DFT results

## GeSi14C (P3m1), +1.6% uniaxial strain along [11-20], other dimensions held
PBEsol results
calculated band-gap energy: 0.00 eV

## trigonal NiCu2Al3 (P-3m1)
MACE-MPA-0 (machine-learned potential) results
average volume per atom: 12.7 Å³ per atom

## BaBeTe2 (P3m1)
r2SCAN results
calculated direct gap E_g,dir: 1.470 eV

## rock-salt sodium bromide
RPBE results
calculated band-gap energy: 4.24 eV
expt.: band gap 7.5 eV (NaCl structure)